Computed values

crystal & space group & case & method & remark & result \\
\hline
(110) aluminum orthovanadate surface & Cmcm & film thickness 9.1 Å & HSE & - & average distance from each atom to its closest neighbor 1.691 angstrom; slab thickness between the outermost nuclei 6.663 angstrom; shortest nearest-neighbor distance 1.632 angstrom \\
Mo₂GaC & - & (10-10) film, ~8 Å thick, outermost Ga replaced by Sn & GGA-PBEsol & - & average distance from each atom to its closest neighbor 2.233 angstrom; thickness t measured between outermost atomic centres 7.297 angstrom; separation between a replacement atom and the closest atom in the rest of the thin film 2.888 angstrom \\
(11-20) Co₃Ag surface & P-6m2 & film thickness 7.7 Å & GGA-PBEsol & - & average distance from each atom to its closest neighbor 2.395 angstrom; slab thickness between the outermost nuclei 7.201 angstrom; shortest nearest-neighbor distance 2.297 angstrom \\
(10-10) Zr₃RuZn₂ surface & P-3m1 & film thickness 12.0 Å & r²SCAN & - & average distance from each atom to its closest neighbor 2.768 angstrom; slab thickness between the outermost nuclei 11.04 angstrom; shortest nearest-neighbor distance 2.700 angstrom \\
SrCaTe4 & P4/nbm & (100) surface, 13.7 Å film & HSE & - & average distance from each atom to its closest neighbor 2.954 angstrom; slab thickness between the outermost nuclei 12.57 angstrom; shortest nearest-neighbor distance 2.766 angstrom \\
(11-20) SrMgZn₂Si₂ surface & P-3m1 & film thickness 8.4 Å & r²SCAN & - & average distance from each atom to its closest neighbor 2.622 angstrom; slab thickness between the outermost nuclei 6.557 angstrom; shortest nearest-neighbor distance 2.442 angstrom \\
(100) HfCrN surface & P4/nmm & film thickness 4.6 Å & GGA-PBEsol & doubtful & average distance from each atom to its closest neighbor 2.031 angstrom; slab thickness between the outermost nuclei 3.097 angstrom; shortest nearest-neighbor distance 1.967 angstrom \\
(001) TaVB₃ surface & Cmcm & film thickness 4.6 Å & r²SCAN & - & average distance from each atom to its closest neighbor 1.982 angstrom; slab thickness between the outermost nuclei 3.121 angstrom; shortest nearest-neighbor distance 1.743 angstrom \\